Relaxed structures from a DFT study of the reaction O-Al(iBu)2* → O-AlH(iBu)* + Me2C=CH2 (β-hydride elimination; following O-H* + Al(iBu)3 → O-Al(iBu)2* + isobutane; the grafted Al is bonded to one O and one OH of the surface) on α-cristobalite SiO2(101) with 4.9 single silanols per nm²

They can include metastable forms, forms that only their symmetry keeps from distorting, and reference structures, such as a clean host or a free molecule. Many lattices were held, and may come from another functional. Learned potentials proposed many of the starting structures, and made any amorphous part.

A slab (1 Al, 8 C, 33 H, 64 O and 32 Si atoms), relaxed in r2SCAN+rVV10 with the first 40 atoms held:
138
Lattice="12.8567 0 0 -2.0524 12.6918 0 0 0 27.5" pbc="T T F"
H 7.08 2.814 6
H 3.353 5.987 6
H -0.375 9.16 6
H 8.755 12.333 6
H 1.73 0.184 6.474
H 10.859 3.357 6.474
H 7.132 6.53 6.474
H 3.405 9.703 6.474
O 5.86 1.102 7.332
O 2.133 4.275 7.332
O 11.262 7.448 7.332
O 7.535 10.621 7.332
Si 6.589 2.542 7.355
Si 2.862 5.715 7.355
Si -0.866 8.888 7.355
Si 8.264 12.061 7.355
Si 2.254 0.295 7.843
O 9.267 0.518 7.773
Si 11.383 3.467 7.843
O 5.539 3.691 7.773
Si 7.656 6.64 7.843
O 1.812 6.864 7.773
Si 3.929 9.813 7.843
O 10.941 10.037 7.773
O 0 2.816 7.898
O 9.129 5.989 7.898
O 5.402 9.162 7.898
O 1.675 12.335 7.898
Si 5.232 0.017 8.345
O 2.383 1.84 8.29
Si 1.505 3.19 8.345
O 11.512 5.013 8.29
Si 10.634 6.363 8.345
O 7.785 8.186 8.29
Si 6.907 9.536 8.345
O 4.058 11.358 8.29
O 7.806 2.577 8.414
O 4.078 5.75 8.414
O 0.351 8.923 8.414
O 9.481 12.096 8.414
Si 1.65 8.064 8.849
Si 9.105 1.718 8.858
O 10.408 2.674 8.869
Si 5.379 4.895 8.855
O 6.683 5.848 8.867
O 2.953 9.021 8.865
Si 10.783 11.237 8.857
O -0.777 12.199 8.864
O 5.216 0.668 9.826
O 1.503 3.837 9.82
O 10.638 7 9.827
O 6.961 10.196 9.811
O 1.459 7.45 10.329
O 8.907 1.149 10.365
O 5.193 4.352 10.369
O 10.611 10.652 10.355
O 5.445 8.533 11.164
Si 6.247 9.938 11.221
Si 4.517 0.461 11.268
O 0.015 2.209 11.255
Si 0.808 3.623 11.255
O 9.183 5.349 11.267
Si 9.959 6.774 11.268
O 1.642 11.766 11.256
O 5.212 11.149 11.508
O 3.567 1.714 11.627
O -0.204 4.843 11.574
O 8.935 7.985 11.586
Si 9.359 1.351 11.911
Si 5.642 4.59 11.91
Si 1.912 7.733 11.859
Si 11.061 10.884 11.9
O 3.387 7.135 12.145
O 2.032 9.31 12.136
O 10.832 0.765 12.186
O 7.101 3.972 12.197
O -0.337 10.285 12.216
O -1.703 12.461 12.234
O 9.438 2.912 12.304
O 5.769 6.16 12.281
Si 4.93 7.535 12.344
O 5.715 0.448 12.375
Si 12.387 1.147 12.392
O 1.966 3.67 12.38
Si 8.657 4.321 12.415
O 11.113 6.819 12.402
O 7.372 9.968 12.381
Si 1.223 10.69 12.42
Si -0.411 5.961 12.734
Si 8.707 9.112 12.732
Si 4.968 12.253 12.655
O 8.302 0.52 12.84
Si 3.298 2.841 12.767
O 0.859 6.957 12.814
O 9.97 10.113 12.823
O 4.57 3.837 12.857
O 5.186 8.323 13.761
O 1.625 11.29 13.832
O -0.211 1.809 13.857
O 8.916 5.005 13.871
H 4.921 10.445 14.037
O 4.572 11.36 14.023
H 6.08 8.226 14.127
O 8.336 8.393 14.147
H 0.704 1.776 14.175
O 2.902 2.19 14.197
H 9.83 4.97 14.191
O -0.749 5.241 14.157
H 8.742 7.538 14.335
H -0.296 4.416 14.367
H 2.422 8.371 14.564
H 3.557 1.701 14.715
Al 2.858 11.363 15.077
H 5.304 1.201 15.184
H 0.398 9.568 15.41
H 0.211 7.812 15.55
C 2.28 8.483 15.648
C 4.97 0.448 15.924
H 2.195 6.324 15.942
C 0.787 8.672 15.904
H 7.699 0.871 16.06
H 3.822 7.015 16.08
H 4.156 9.439 16.14
C 3.088 9.707 16.117
H 3.938 0.717 16.21
C 2.765 7.19 16.298
H 5.364 11.899 16.594
C 7.307 0.258 16.881
H 6.129 2.758 16.988
H 0.601 8.776 16.98
C 5.853 0.62 17.172
H 2.84 9.904 17.173
H 2.651 7.245 17.387
C 5.762 2.038 17.729
H 7.941 0.43 17.755
H 3.432 12.62 17.944
H 4.728 2.304 17.967
H 6.361 2.158 18.637

A slab (1 Al, 8 C, 33 H, 64 O and 32 Si atoms), relaxed in r2SCAN+rVV10 with the first 40 atoms held:
138
Lattice="12.8567 0 0 -2.0524 12.6918 0 0 0 27.5" pbc="T T F"
H 7.08 2.814 6
H 3.353 5.987 6
H -0.375 9.16 6
H 8.755 12.333 6
H 1.73 0.184 6.474
H 10.859 3.357 6.474
H 7.132 6.53 6.474
H 3.405 9.703 6.474
O 5.86 1.102 7.332
O 2.133 4.275 7.332
O 11.262 7.448 7.332
O 7.535 10.621 7.332
Si 6.589 2.542 7.355
Si 2.862 5.715 7.355
Si -0.866 8.888 7.355
Si 8.264 12.061 7.355
Si 2.254 0.295 7.843
O 9.267 0.518 7.773
Si 11.383 3.467 7.843
O 5.539 3.691 7.773
Si 7.656 6.64 7.843
O 1.812 6.864 7.773
Si 3.929 9.813 7.843
O 10.941 10.037 7.773
O 0 2.816 7.898
O 9.129 5.989 7.898
O 5.402 9.162 7.898
O 1.675 12.335 7.898
Si 5.232 0.017 8.345
O 2.383 1.84 8.29
Si 1.505 3.19 8.345
O 11.512 5.013 8.29
Si 10.634 6.363 8.345
O 7.785 8.186 8.29
Si 6.907 9.536 8.345
O 4.058 11.358 8.29
O 7.806 2.577 8.414
O 4.078 5.75 8.414
O 0.351 8.923 8.414
O 9.481 12.096 8.414
Si 10.776 11.238 8.849
Si 9.107 1.72 8.855
O 10.409 2.677 8.866
Si 5.378 4.893 8.854
O 6.683 5.847 8.866
Si 1.65 8.066 8.857
O 2.955 9.019 8.866
O -0.774 12.189 8.868
O 5.242 0.637 9.84
O 1.535 3.832 9.82
O 10.667 7 9.826
O 6.946 10.172 9.823
O 10.526 10.666 10.338
O 8.927 1.156 10.36
O 5.185 4.335 10.361
O 1.45 7.504 10.361
O 0.096 2.132 11.225
Si 0.854 3.565 11.25
O 9.205 5.318 11.218
O 5.461 8.504 11.212
Si 4.594 0.387 11.299
Si 9.988 6.736 11.259
Si 6.26 9.916 11.254
O 1.735 11.675 11.268
O -0.181 4.763 11.568
O 8.959 7.935 11.59
O 5.248 11.128 11.575
O 3.597 1.613 11.652
Si 9.392 1.356 11.901
Si 5.655 4.547 11.898
Si 1.906 7.704 11.905
Si 11.035 10.84 11.863
O -0.356 10.197 12.019
O 7.127 3.938 12.147
O 3.387 7.105 12.144
O 10.87 0.759 12.153
O 9.497 2.92 12.298
O 5.764 6.111 12.292
O 2.003 9.258 12.327
O -1.685 12.398 12.278
O 5.763 0.383 12.42
Si 12.426 1.106 12.376
O 2.011 3.604 12.377
Si 8.676 4.306 12.378
O 11.137 6.747 12.4
Si 4.931 7.491 12.37
O 7.409 9.914 12.394
Si 1.159 10.643 12.387
Si -0.399 5.87 12.733
Si 8.731 9.051 12.743
O 8.343 0.56 12.835
Si 3.337 2.763 12.763
O 4.609 3.759 12.85
O 0.867 6.874 12.835
O 9.999 10.053 12.832
Si 5.044 12.219 12.76
O -0.173 1.808 13.829
O 8.901 5.032 13.826
O 5.148 8.223 13.817
O 1.278 11.346 13.82
H 0.745 1.784 14.142
O -0.73 5.103 14.133
O 2.935 2.118 14.202
H -0.413 4.194 14.221
H 9.804 4.979 14.174
H 8.683 7.386 14.235
H 6.049 8.184 14.17
O 8.411 8.31 14.16
H 4.939 10.487 14.153
O 4.855 11.45 14.178
H -0.705 8.809 14.493
H 3.559 1.517 14.625
H 5.401 0.72 14.977
H -1.141 11.087 15.361
H 1.449 8.358 15.51
Al 1.309 10.973 15.497
C -0.649 8.952 15.582
H 10.329 10.07 15.682
H 10.563 7.566 15.936
C -1.47 10.196 15.928
C 5.561 1.136 15.978
H -0.685 6.823 16.024
C 0.836 9.141 15.971
H 6.626 1.369 16.055
H 5.012 2.082 16.066
C 11.6 7.724 16.255
H 3.027 0.577 16.644
C 1.611 12.385 16.817
H -1.392 10.429 16.996
H 3.734 11.985 17.026
C 5.113 0.162 17.063
H 0.935 9.008 17.058
H -1.261 7.854 17.343
H 1.217 11.947 17.747
C 5.26 0.807 18.439
H 4.596 1.675 18.523
H 6.284 1.149 18.613
H 4.996 0.107 19.236

A slab (1 Al, 8 C, 33 H, 64 O and 32 Si atoms), relaxed in r2SCAN+rVV10 with the first 40 atoms held:
138
Lattice="12.8567 0 0 -2.0524 12.6918 0 0 0 27.5" pbc="T T F"
H 7.08 2.814 6
H 3.353 5.987 6
H -0.375 9.16 6
H 8.755 12.333 6
H 1.73 0.184 6.474
H 10.859 3.357 6.474
H 7.132 6.53 6.474
H 3.405 9.703 6.474
O 5.86 1.102 7.332
O 2.133 4.275 7.332
O 11.262 7.448 7.332
O 7.535 10.621 7.332
Si 6.589 2.542 7.355
Si 2.862 5.715 7.355
Si -0.866 8.888 7.355
Si 8.264 12.061 7.355
Si 2.254 0.295 7.843
O 9.267 0.518 7.773
Si 11.383 3.467 7.843
O 5.539 3.691 7.773
Si 7.656 6.64 7.843
O 1.812 6.864 7.773
Si 3.929 9.813 7.843
O 10.941 10.037 7.773
O 0 2.816 7.898
O 9.129 5.989 7.898
O 5.402 9.162 7.898
O 1.675 12.335 7.898
Si 5.232 0.017 8.345
O 2.383 1.84 8.29
Si 1.505 3.19 8.345
O 11.512 5.013 8.29
Si 10.634 6.363 8.345
O 7.785 8.186 8.29
Si 6.907 9.536 8.345
O 4.058 11.358 8.29
O 7.806 2.577 8.414
O 4.078 5.75 8.414
O 0.351 8.923 8.414
O 9.481 12.096 8.414
Si 9.109 1.723 8.848
O 10.41 2.679 8.864
Si 5.377 4.891 8.855
O 6.68 5.846 8.866
Si 1.648 8.066 8.859
O 2.955 9.017 8.866
Si 10.776 11.239 8.85
O -0.773 12.189 8.867
O 5.286 0.613 9.842
O 1.547 3.83 9.823
O 10.672 7.007 9.821
O 6.898 10.162 9.834
O 8.935 1.158 10.348
O 10.529 10.679 10.344
O 5.182 4.305 10.351
O 1.432 7.523 10.368
O 0.11 2.127 11.212
O 9.165 5.354 11.195
Si 9.979 6.754 11.249
Si 4.616 0.363 11.284
Si 0.875 3.556 11.256
O 5.452 8.527 11.301
Si 6.246 9.941 11.294
O 1.75 11.655 11.279
O 3.594 1.592 11.555
O -0.16 4.75 11.587
O 8.972 7.967 11.58
O 5.257 11.167 11.647
Si 9.411 1.399 11.876
Si 5.649 4.518 11.889
Si 1.896 7.695 11.913
Si 11.039 10.852 11.869
O -0.352 10.206 12.019
O 10.876 0.774 12.139
O 7.128 3.919 12.137
O 3.368 7.072 12.117
O 9.54 2.969 12.241
O 5.743 6.083 12.261
O -1.674 12.41 12.289
O 5.737 0.382 12.45
Si 12.428 1.114 12.366
O 2.028 3.561 12.394
Si 8.67 4.325 12.352
O 11.127 6.727 12.392
Si 4.907 7.461 12.403
O 1.993 9.243 12.374
O 7.429 9.944 12.398
Si 1.16 10.638 12.403
Si 3.356 2.691 12.716
Si -0.407 5.863 12.74
Si 8.739 9.069 12.746
O 8.342 0.66 12.82
O 4.609 3.706 12.837
O 0.852 6.872 12.845
O 10.008 10.07 12.841
Si 5.07 12.293 12.808
O -0.185 1.834 13.817
O 8.892 5.042 13.805
O 5.041 8.075 13.896
O 1.276 11.33 13.853
H 3.239 0.926 14.04
H 0.734 1.821 14.124
O 3.039 1.874 14.103
H 9.799 5.013 14.144
O -0.742 5.099 14.142
H -0.47 4.173 14.205
H 8.631 7.372 14.198
H 5.922 8.317 14.207
O 8.434 8.318 14.157
O 5.052 11.673 14.292
H -0.908 8.854 14.528
H 4.341 11.077 14.596
Al 1.689 10.57 15.379
H -1.28 11.129 15.417
H 3.27 10.399 15.546
C -0.88 8.99 15.62
H 10.134 10.142 15.661
H 4.84 1.333 15.791
H 1.117 8.175 15.762
H 10.272 7.669 15.931
C 11.183 10.252 15.946
H -1.009 6.852 16.017
H 2.684 0.286 16.122
H 6.227 0.27 16.147
C 0.589 9.096 16.054
C 11.311 7.772 16.26
C 5.337 0.75 16.567
C 1.088 12.287 16.826
H -1.641 10.459 17.023
H 0.634 9.101 17.157
C 2.385 12.436 17.194
H 5.69 1.436 17.346
H 11.303 7.879 17.352
H 0.421 11.65 17.398
H 3.911 11.14 17.939
C 2.982 11.604 18.281
H 2.3 10.83 18.636
H 3.242 12.256 19.122

A slab (1 Al, 4 C, 25 H, 64 O and 32 Si atoms), relaxed in r2SCAN+rVV10 with the first 40 atoms held:
126
Lattice="12.8567 0 0 -2.0524 12.6918 0 0 0 27.5" pbc="T T F"
H 7.08 2.814 6
H 3.353 5.987 6
H -0.375 9.16 6
H 8.755 12.333 6
H 1.73 0.184 6.474
H 10.859 3.357 6.474
H 7.132 6.53 6.474
H 3.405 9.703 6.474
O 5.86 1.102 7.332
O 2.133 4.275 7.332
O 11.262 7.448 7.332
O 7.535 10.621 7.332
Si 6.589 2.542 7.355
Si 2.862 5.715 7.355
Si -0.866 8.888 7.355
Si 8.264 12.061 7.355
Si 2.254 0.295 7.843
O 9.267 0.518 7.773
Si 11.383 3.467 7.843
O 5.539 3.691 7.773
Si 7.656 6.64 7.843
O 1.812 6.864 7.773
Si 3.929 9.813 7.843
O 10.941 10.037 7.773
O 0 2.816 7.898
O 9.129 5.989 7.898
O 5.402 9.162 7.898
O 1.675 12.335 7.898
Si 5.232 0.017 8.345
O 2.383 1.84 8.29
Si 1.505 3.19 8.345
O 11.512 5.013 8.29
Si 10.634 6.363 8.345
O 7.785 8.186 8.29
Si 6.907 9.536 8.345
O 4.058 11.358 8.29
O 7.806 2.577 8.414
O 4.078 5.75 8.414
O 0.351 8.923 8.414
O 9.481 12.096 8.414
Si 9.105 1.719 8.856
O 10.408 2.674 8.867
Si 5.379 4.894 8.854
O 6.681 5.85 8.864
Si 1.651 8.063 8.851
O 2.953 9.021 8.865
Si 10.782 11.237 8.856
O -0.776 12.196 8.864
O 5.227 0.677 9.817
O 1.518 3.826 9.827
O 10.652 7.006 9.823
O 6.93 10.189 9.82
O 1.461 7.453 10.333
O 8.914 1.149 10.362
O 5.193 4.342 10.362
O 10.595 10.655 10.353
Si 4.521 0.452 11.248
O 0.041 2.182 11.25
O 9.189 5.345 11.238
O 5.45 8.523 11.207
O 1.684 11.733 11.223
Si 0.834 3.597 11.266
Si 9.972 6.766 11.261
Si 6.252 9.927 11.251
O 3.547 1.683 11.604
O -0.183 4.813 11.581
O 8.948 7.974 11.584
O 5.221 11.133 11.587
Si 9.384 1.365 11.901
Si 5.649 4.565 11.902
Si 1.918 7.712 11.867
Si 11.066 10.869 11.893
O 3.39 7.106 12.144
O 10.848 0.761 12.175
O 7.118 3.953 12.167
O 2.046 9.286 12.164
O -0.324 10.264 12.159
O 9.474 2.926 12.288
O 5.773 6.133 12.285
O -1.691 12.44 12.251
O 5.721 0.471 12.351
Si 12.405 1.132 12.392
O 1.979 3.627 12.408
Si 8.667 4.323 12.392
O 11.124 6.793 12.395
Si 4.93 7.505 12.368
O 7.398 9.957 12.39
Si 1.23 10.671 12.385
Si -0.404 5.933 12.737
Si 8.726 9.091 12.74
Si 4.979 12.3 12.664
O 8.318 0.554 12.838
Si 3.317 2.79 12.777
O 4.586 3.794 12.841
O 0.862 6.934 12.816
O 9.994 10.089 12.829
O 8.916 5.021 13.844
O 5.163 8.257 13.805
O 1.587 11.297 13.799
O -0.203 1.805 13.854
O 4.547 11.526 14.098
H 0.701 1.744 14.197
O 2.984 2.102 14.201
H 9.825 4.978 14.176
O -0.751 5.208 14.154
H 6.059 8.174 14.168
O 8.364 8.365 14.152
H 4.917 10.634 14.228
H -0.335 4.357 14.337
H 8.735 7.488 14.311
H 3.645 1.516 14.626
H 1.244 8.894 14.861
Al 2.784 11.646 15.01
H 4.782 0.534 15.318
H 2.508 7.825 15.487
C 1.617 8.399 15.763
H 0.848 7.692 16.091
H 3.964 9.702 16.189
H 0.319 10.774 16.289
C 3.1 10.338 16.439
C 1.928 9.427 16.847
C 0.683 10.246 17.18
H 3.424 10.917 17.318
H -0.133 9.608 17.534
H 2.215 8.874 17.754
H 0.888 10.99 17.956

A slab (1 Al, 4 C, 25 H, 64 O and 32 Si atoms), relaxed in r2SCAN+rVV10 with the first 40 atoms held:
126
Lattice="12.8567 0 0 -2.0524 12.6918 0 0 0 27.5" pbc="T T F"
H 7.08 2.814 6
H 3.353 5.987 6
H -0.375 9.16 6
H 8.755 12.333 6
H 1.73 0.184 6.474
H 10.859 3.357 6.474
H 7.132 6.53 6.474
H 3.405 9.703 6.474
O 5.86 1.102 7.332
O 2.133 4.275 7.332
O 11.262 7.448 7.332
O 7.535 10.621 7.332
Si 6.589 2.542 7.355
Si 2.862 5.715 7.355
Si -0.866 8.888 7.355
Si 8.264 12.061 7.355
Si 2.254 0.295 7.843
O 9.267 0.518 7.773
Si 11.383 3.467 7.843
O 5.539 3.691 7.773
Si 7.656 6.64 7.843
O 1.812 6.864 7.773
Si 3.929 9.813 7.843
O 10.941 10.037 7.773
O 0 2.816 7.898
O 9.129 5.989 7.898
O 5.402 9.162 7.898
O 1.675 12.335 7.898
Si 5.232 0.017 8.345
O 2.383 1.84 8.29
Si 1.505 3.19 8.345
O 11.512 5.013 8.29
Si 10.634 6.363 8.345
O 7.785 8.186 8.29
Si 6.907 9.536 8.345
O 4.058 11.358 8.29
O 7.806 2.577 8.414
O 4.078 5.75 8.414
O 0.351 8.923 8.414
O 9.481 12.096 8.414
Si 9.106 1.719 8.855
O 10.408 2.675 8.867
Si 5.379 4.894 8.854
O 6.681 5.85 8.864
Si 1.651 8.063 8.851
O 2.953 9.021 8.865
Si 10.782 11.236 8.856
O -0.776 12.196 8.864
O 5.226 0.675 9.818
O 1.516 3.828 9.826
O 10.65 7.007 9.823
O 6.928 10.19 9.82
O 1.463 7.454 10.333
O 8.917 1.146 10.361
O 5.195 4.339 10.361
O 10.599 10.651 10.351
O 9.186 5.352 11.241
O 5.448 8.529 11.213
O 1.682 11.742 11.239
Si 4.521 0.458 11.251
O 0.04 2.191 11.256
Si 0.834 3.605 11.268
Si 9.97 6.772 11.261
Si 6.25 9.932 11.252
O 3.55 1.692 11.603
O -0.182 4.823 11.584
O 8.948 7.982 11.584
O 5.22 11.14 11.589
Si 9.389 1.367 11.898
Si 5.652 4.565 11.9
Si 1.921 7.716 11.865
Si 11.07 10.87 11.891
O 3.392 7.106 12.146
O 10.852 0.761 12.176
O 7.12 3.951 12.166
O 2.051 9.29 12.159
O -0.323 10.264 12.167
O -1.685 12.443 12.238
O 9.48 2.93 12.278
O 5.778 6.134 12.277
O 5.722 0.479 12.353
Si 12.409 1.133 12.393
O 1.981 3.637 12.407
Si 8.669 4.323 12.391
O 11.122 6.801 12.396
Si 4.932 7.505 12.371
O 7.397 9.964 12.391
Si 1.232 10.671 12.395
Si -0.403 5.944 12.737
Si 8.726 9.1 12.739
Si 4.982 12.309 12.664
O 8.322 0.562 12.837
Si 3.317 2.799 12.777
O 4.589 3.8 12.844
O 0.863 6.944 12.817
O 9.994 10.097 12.828
O 8.918 5.012 13.847
O 5.168 8.245 13.812
O 1.59 11.28 13.816
O -0.195 1.791 13.86
O 4.551 11.543 14.102
H 0.713 1.739 14.194
O 2.98 2.109 14.199
H 9.828 4.968 14.178
O -0.753 5.226 14.157
H 6.065 8.161 14.172
O 8.364 8.377 14.153
H 8.755 7.512 14.327
H 4.941 10.663 14.252
H -0.305 4.398 14.366
H 3.64 1.522 14.625
H 1.434 8.879 14.825
Al 2.79 11.657 15.016
H 4.766 0.545 15.313
H 2.628 7.813 15.576
C 1.719 8.398 15.763
H 0.922 7.699 16.035
H 3.999 9.773 16.271
C 3.105 10.387 16.476
C 1.966 9.426 16.864
H 1.04 10.006 16.995
H 3.384 10.987 17.356
H 3.178 8.126 18.1
C 2.261 8.72 18.186
H 1.449 8.043 18.47
H 2.405 9.439 18.997

A slab (1 Al, 4 C, 25 H, 64 O and 32 Si atoms), relaxed in r2SCAN+rVV10 with the first 40 atoms held:
126
Lattice="12.8567 0 0 -2.0524 12.6918 0 0 0 27.5" pbc="T T F"
H 7.08 2.814 6
H 3.353 5.987 6
H -0.375 9.16 6
H 8.755 12.333 6
H 1.73 0.184 6.474
H 10.859 3.357 6.474
H 7.132 6.53 6.474
H 3.405 9.703 6.474
O 5.86 1.102 7.332
O 2.133 4.275 7.332
O 11.262 7.448 7.332
O 7.535 10.621 7.332
Si 6.589 2.542 7.355
Si 2.862 5.715 7.355
Si -0.866 8.888 7.355
Si 8.264 12.061 7.355
Si 2.254 0.295 7.843
O 9.267 0.518 7.773
Si 11.383 3.467 7.843
O 5.539 3.691 7.773
Si 7.656 6.64 7.843
O 1.812 6.864 7.773
Si 3.929 9.813 7.843
O 10.941 10.037 7.773
O 0 2.816 7.898
O 9.129 5.989 7.898
O 5.402 9.162 7.898
O 1.675 12.335 7.898
Si 5.232 0.017 8.345
O 2.383 1.84 8.29
Si 1.505 3.19 8.345
O 11.512 5.013 8.29
Si 10.634 6.363 8.345
O 7.785 8.186 8.29
Si 6.907 9.536 8.345
O 4.058 11.358 8.29
O 7.806 2.577 8.414
O 4.078 5.75 8.414
O 0.351 8.923 8.414
O 9.481 12.096 8.414
Si 9.107 1.72 8.853
O 10.408 2.676 8.866
Si 5.378 4.892 8.852
O 6.68 5.85 8.864
Si 1.65 8.063 8.853
O 2.953 9.021 8.865
Si 10.783 11.236 8.856
O -0.776 12.197 8.864
O 5.224 0.681 9.815
O 1.521 3.834 9.823
O 10.651 7.012 9.821
O 6.916 10.183 9.826
O 5.197 4.31 10.348
O 1.462 7.459 10.338
O 8.924 1.146 10.358
O 10.604 10.653 10.353
Si 4.52 0.456 11.247
O 9.176 5.371 11.24
O 1.701 11.729 11.232
O 0.048 2.198 11.252
Si 0.84 3.613 11.265
Si 9.97 6.784 11.26
O 5.445 8.543 11.254
Si 6.25 9.943 11.27
O 3.534 1.679 11.604
O -0.174 4.831 11.579
O 8.957 8 11.585
O 5.234 11.163 11.61
Si 9.407 1.383 11.888
Si 5.661 4.543 11.884
Si 1.928 7.712 11.87
Si 11.084 10.876 11.89
O 3.395 7.09 12.141
O 10.865 0.767 12.172
O 7.13 3.931 12.153
O 5.788 6.115 12.229
O 2.061 9.283 12.179
O -0.31 10.268 12.163
O -1.669 12.45 12.232
O 5.722 0.497 12.347
O 9.509 2.948 12.252
Si 12.423 1.138 12.389
O 1.99 3.645 12.401
Si 8.674 4.326 12.381
O 11.125 6.805 12.394
Si 4.938 7.479 12.38
O 7.407 9.98 12.4
Si 1.246 10.668 12.397
Si -0.401 5.948 12.736
Si 8.737 9.116 12.743
Si 4.993 12.349 12.666
O 8.336 0.597 12.837
Si 3.318 2.794 12.772
O 4.601 3.781 12.835
O 0.866 6.947 12.827
O 10.007 10.11 12.833
O 8.917 5.002 13.844
O 1.602 11.298 13.809
O -0.183 1.796 13.857
O 5.173 8.138 13.852
O 4.556 11.656 14.132
H 0.728 1.748 14.188
O 2.969 2.117 14.198
H 9.828 4.964 14.171
O -0.757 5.222 14.151
H 6.084 8.106 14.178
O 8.379 8.391 14.159
H 8.781 7.533 14.338
H -0.309 4.395 14.359
H 5.128 10.977 14.523
H 3.617 1.526 14.637
Al 2.787 11.671 15.023
H 4.705 0.539 15.397
H 3.292 9.331 15.697
H 5.765 9.808 16.166
C 3.058 10.217 16.311
H 5.61 11.558 16.518
H 2.068 9.996 16.738
C 5.498 10.548 16.934
C 4.079 10.322 17.453
H 6.241 10.457 17.731
H 3.688 12.4 17.945
H 4.088 9.369 18.002
C 3.699 11.421 18.44
H 2.702 11.25 18.856
H 4.407 11.476 19.272

A slab (1 Al, 4 C, 25 H, 64 O and 32 Si atoms), relaxed in r2SCAN+rVV10 with the first 40 atoms held:
126
Lattice="12.8567 0 0 -2.0524 12.6918 0 0 0 27.5" pbc="T T F"
H 7.08 2.814 6
H 3.353 5.987 6
H -0.375 9.16 6
H 8.755 12.333 6
H 1.73 0.184 6.474
H 10.859 3.357 6.474
H 7.132 6.53 6.474
H 3.405 9.703 6.474
O 5.86 1.102 7.332
O 2.133 4.275 7.332
O 11.262 7.448 7.332
O 7.535 10.621 7.332
Si 6.589 2.542 7.355
Si 2.862 5.715 7.355
Si -0.866 8.888 7.355
Si 8.264 12.061 7.355
Si 2.254 0.294 7.843
O 9.266 0.518 7.774
Si 11.383 3.467 7.843
O 5.539 3.691 7.774
Si 7.656 6.64 7.843
O 1.812 6.864 7.774
Si 3.929 9.813 7.843
O 10.942 10.037 7.774
O 0 2.816 7.898
O 9.129 5.989 7.898
O 5.402 9.162 7.898
O 1.675 12.335 7.898
Si 5.232 0.017 8.345
O 2.383 1.84 8.29
Si 1.505 3.19 8.345
O 11.512 5.013 8.29
Si 10.634 6.363 8.345
O 7.785 8.186 8.29
Si 6.907 9.536 8.345
O 4.058 11.358 8.29
O 7.806 2.577 8.414
O 4.078 5.75 8.414
O 0.351 8.923 8.414
O 9.48 12.096 8.414
Si 1.645 8.063 8.846
Si 9.106 1.719 8.857
O 10.409 2.673 8.868
Si 5.378 4.895 8.856
O 6.682 5.848 8.866
O 2.955 9.013 8.869
Si 10.783 11.238 8.853
O -0.775 12.198 8.864
O 5.245 0.681 9.815
O 1.535 3.826 9.827
O 10.651 7.004 9.825
O 6.948 10.154 9.837
O 1.401 7.449 10.318
O 10.606 10.657 10.348
O 8.917 1.15 10.365
O 5.181 4.357 10.369
Si 4.556 0.41 11.247
O 0.059 2.169 11.231
O 9.221 5.328 11.248
O 1.753 11.674 11.186
Si 0.86 3.577 11.267
Si 9.994 6.755 11.273
O 5.502 8.486 11.268
Si 6.313 9.887 11.29
O 3.555 1.611 11.631
O -0.153 4.789 11.602
O 8.971 7.955 11.621
O 5.276 11.094 11.616
Si 1.912 7.668 11.835
Si 9.404 1.355 11.901
Si 5.65 4.541 11.91
Si -1.752 10.872 11.878
O 3.38 7.009 12.008
O 7.128 3.937 12.129
O -0.285 10.253 12.118
O 10.872 0.747 12.153
O 2.079 9.233 12.168
O -1.643 12.444 12.239
O 5.756 0.43 12.35
O 9.487 2.913 12.303
Si 12.427 1.121 12.376
O 2.008 3.582 12.407
Si 8.673 4.308 12.39
O 5.746 6.094 12.364
O 11.162 6.775 12.391
Si 4.887 7.461 12.359
O 7.451 9.909 12.432
Si 1.273 10.631 12.355
Si 5.02 12.271 12.674
O 8.35 0.538 12.845
Si 3.335 2.736 12.785
O 4.613 3.727 12.844
Si -0.381 5.909 12.753
O 0.892 6.908 12.837
Si 8.807 9.075 12.791
O 10.041 10.115 12.826
O -0.193 1.801 13.838
O 8.858 5.005 13.85
O 4.993 8.276 13.774
O 1.628 11.279 13.759
O 4.588 11.504 14.114
H 0.706 1.727 14.192
O 2.998 2.07 14.221
H 9.762 5.047 14.193
O -0.716 5.192 14.176
O 8.693 8.387 14.247
H 4.996 10.63 14.25
H -0.362 4.307 14.322
H 8.458 7.453 14.285
H 4.565 7.893 14.549
H 3.645 1.474 14.647
H 2.498 8.619 14.707
Al 2.811 11.56 14.998
H 4.786 0.414 15.433
H 0.395 9.682 15.472
H 0.332 7.925 15.66
C 2.341 8.752 15.789
C 0.833 8.834 16.006
H 2.444 6.596 16.122
C 3.043 10.051 16.238
H 3.991 7.43 16.388
H 4.122 9.859 16.368
C 2.901 7.518 16.495
H 0.609 8.955 17.072
H 2.696 10.304 17.251
H 2.709 7.577 17.572
